DFT results

Ga1 Hg1 I1 (space group P3m1, No. 156)
functional: r2SCAN+rVV10
frequency of the lowest Γ-point optical mode (negative values denote imaginary frequencies): 54.80 cm-1